First-principles data

* RbNb<sub>4</sub>O<sub>5</sub>F in P4/mmm, cell parameters taken from KNb<sub>4</sub>O<sub>5</sub>F: DFT-PBEsol theoretical band gap 0.0 eV
* Cu<sub>3</sub>TeS<sub>3</sub>Cl in R3m: B3PW91 theoretical band gap 1.8 eV
* Hf2ZrSnS8 in I-42m: HSE06@PBE theoretical band gap 1.9 eV
* La<sub>2</sub>Ru<sub>6</sub>InSi<sub>3</sub> in Pmm2, -1.5% strain applied along the [001] axis: DFT-PBEsol theoretical band gap 0.0 eV
* Li<sub>2</sub>AgSn in F-43m, under an applied pressure of 10 GPa: RPBE theoretical band gap 0.0 eV
* CrPtS<sub>4</sub> in P2/m, ε<sub>biax</sub> = +3% in the (100) plane: DFT-HSE06 theoretical band gap 0.0 eV
* Al<sub>5</sub>BP<sub>6</sub> in Cm: HSE06@PBE theoretical band gap 1.9 eV
* Sr<sub>2</sub>ZrHfO<sub>6</sub> in I4/m: RPBE theoretical band gap 4.0 eV
* Ti2Si3C5 in P3m1, +0.5% uniaxial strain along [0001]: DFT-r2SCAN theoretical band gap 1.4 eV
* tungsten disulfide in P6<sub>3</sub>/mmc: TASK theoretical band gap 1.2 eV; vs measured: band gap 1.35 eV (layer-type)
* Ca<sub>2</sub>In<sub>2</sub>O<sub>5</sub> in Ima2: DFT-PBE theoretical band gap 1.0 eV
* WTiGe<sub>2</sub> in Pmm2: WC theoretical band gap 0.0 eV